Simulation summary

With SCAN+rVV10, we obtain for a neutral Hg vacancy in K2HgSnSe4 (space group I-42m) (32-atom cell) a net magnetic moment of the simulation cell (spin only) of 2 Bohr magnetons and a largest atomic spin magnetic moment of 0.301 Bohr magnetons.
With rVV10, we obtain for a Fe-for-Ti substitution in TiSn3SSe7 (space group P3m1) (site fraction 1/4) (remark: doubtful: the moment doesn't fit the electron count, so bands are partly filled on this k-mesh) a net magnetic moment of the simulation cell (spin only) of 3.527 Bohr magnetons and a largest atomic spin magnetic moment of 2.711 Bohr magnetons.
Calculations on S substituting for N (site 1 of 3) in Hf3Cr2C2N3 (space group R3m) (1 in 12) with HISS (remark: doubtful) yield a net magnetic moment of the simulation cell (spin only) of 21.69 Bohr magnetons.
With TASK, we obtain for a Ta-for-Al substitution in CaTi2O4-type MgAl2O4 (site fraction 1/12) a net magnetic moment of the simulation cell (spin only) of 1.996 Bohr magnetons and a largest atomic spin magnetic moment of 1.408 Bohr magnetons.
With DFT (LDA), we obtain for a W-for-Ta substitution in LiCu2TaSe4 (space group P-42m) (site fraction 1/4) a net magnetic moment of the simulation cell (spin only) of 0.959 Bohr magnetons and a largest atomic spin magnetic moment of 0.430 Bohr magnetons.
With DFT-PBEsol, we obtain for a C-for-N substitution (site 5 of 7) in InGa2Al4N7 (space group R3m) (site fraction 1/21) (remark: doubtful: the moment doesn't fit the electron count, so bands are partly filled on this k-mesh) a net magnetic moment of the simulation cell (spin only) of 0.750 Bohr magnetons and a largest atomic spin magnetic moment of 0.259 Bohr magnetons.
Calculations on a N-for-O substitution (site 2 of 3) in kagome-staircase Ni3V2O8 (site fraction 1/16) with vdW-DF-C09 yield a net magnetic moment of the simulation cell (spin only) of 11 Bohr magnetons and a largest atomic spin magnetic moment of 1.475 Bohr magnetons.
Calculations on a C-for-O substitution (3-fold site) in lakargiite (CaZrO3) (site fraction 1/24) with DFT-PBEsol yield a net magnetic moment of the simulation cell (spin only) of 2 Bohr magnetons.
With DFT-PBEsol, we obtain for a Ba-for-La substitution in La2YLuO6 (space group P21/c) (site fraction 1/8) (remark: doubtful) a net magnetic moment of the simulation cell (spin only) of 0.871 Bohr magnetons and a largest atomic spin magnetic moment of 0.066 Bohr magnetons.
Calculations on Te substituting for Cl (site 1 of 3) in WCl4 (space group C2/m) (1 in 24) with DFT (LDA) (remark: doubtful: the moment doesn't fit the electron count, so bands are partly filled on this k-mesh) yield a net magnetic moment of the simulation cell (spin only) of 0.778 Bohr magnetons and a largest atomic spin magnetic moment of 0.198 Bohr magnetons.
With DFT (LDA), we obtain for a neutral Al monovacancy (next to 4 As) in GaAl3PAs3 (space group P3m1) (periodic cell with 32 atoms) a net magnetic moment of the simulation cell (spin only) of 1.085 Bohr magnetons and a largest atomic spin magnetic moment of 0.403 Bohr magnetons.
With DFT (LDA), we obtain for an Al-for-Sn substitution in Mg3CdSn2O8 (space group C2/m) (site fraction 1/4) (remark: doubtful: the moment doesn't fit the electron count, so bands are partly filled on this k-mesh) a net magnetic moment of the simulation cell (spin only) of 0.838 Bohr magnetons and a largest atomic spin magnetic moment of 0.143 Bohr magnetons.
Calculations on a neutral Al vacancy (site 1 of 5) in Al5As2Sb3 (space group R3m) (40-atom cell) with AM05 (remark: doubtful: the moment doesn't fit the electron count, so bands are partly filled on this k-mesh) yield a net magnetic moment of the simulation cell (spin only) of 0.729 Bohr magnetons and a largest atomic spin magnetic moment of 0.146 Bohr magnetons.
Calculations on a neutral As-on-Mg antisite defect in CsMg2Zn2As3 (space group P-4m2) (periodic cell with 32 atoms) with GAM (remark: doubtful) yield a net magnetic moment of the simulation cell (spin only) of 0.264 Bohr magnetons and a largest atomic spin magnetic moment of 0.056 Bohr magnetons.
Calculations on Cl substituting for Te in TiFeTe (space group F-43m) (1 in 16) with r2SCAN+rVV10 yield a net magnetic moment of the simulation cell (spin only) of 0.995 Bohr magnetons and a largest atomic spin magnetic moment of 0.221 Bohr magnetons.
With DFT (r2SCAN), we obtain for a Zr-for-vanadium substitution in Na3VF6 (space group P21/c) (site fraction 1/4) a net magnetic moment of the simulation cell (spin only) of 7 Bohr magnetons and a largest atomic spin magnetic moment of 1.930 Bohr magnetons.
Calculations on a Pd-for-Si substitution in tetragonal SiS2 (site fraction 1/8) with r2SCAN+SOC yield a net magnetic moment of the simulation cell (spin only) of 1.991 Bohr magnetons, a largest atomic spin magnetic moment of 0.599 Bohr magnetons and a highest atom-resolved orbital moment m_L in absolute value of 0.021 Bohr magnetons.
With TM, we obtain for neutral interstitial Al in MgAl4O7 (space group C2/c) (periodic cell with 48 atoms) a net magnetic moment of the simulation cell (spin only) of 1 Bohr magnetons and a largest atomic spin magnetic moment of 0.127 Bohr magnetons.
With DFT-PBEsol, we obtain for a Mo-for-Ge substitution in post-perovskite MgGeO3 (site fraction 1/6) a net magnetic moment of the simulation cell (spin only) of 2 Bohr magnetons.
With MS-PBEl, we obtain for Co substituting for V in Rb2LiVF6 (space group Fm-3m) (1 in 4) a net magnetic moment of the simulation cell (spin only) of 8.548 Bohr magnetons and a largest atomic spin magnetic moment of 2.882 Bohr magnetons.
With mTASK, we obtain for a Fe-for-Mo substitution (site 3 of 3) in WMo3S6Te2 (space group P3m1) (8.33% Fe-doped) (remark: doubtful: the moment doesn't fit the electron count, so bands are partly filled on this k-mesh) a net magnetic moment of the simulation cell (spin only) of 2.647 Bohr magnetons and a largest atomic spin magnetic moment of 3.202 Bohr magnetons.
Calculations on a neutral I monovacancy in K2TeI4 (space group I4/mmm) (periodic cell with 28 atoms) with TASK yield a net magnetic moment of the simulation cell (spin only) of 1 Bohr magnetons and a largest atomic spin magnetic moment of 0.328 Bohr magnetons.
With mBJ, we obtain for Rh substituting for Be in BeO (space group P42/mnm) (1 in 16) a net magnetic moment of the simulation cell (spin only) of 3 Bohr magnetons and a largest atomic spin magnetic moment of 2.278 Bohr magnetons.
With HSEsol, we obtain for a neutral Sr monovacancy in Sr2Rh4NiSb3 (space group P-4m2) (periodic cell with 30 atoms) (remark: doubtful) a net magnetic moment of the simulation cell (spin only) of 3.392 Bohr magnetons.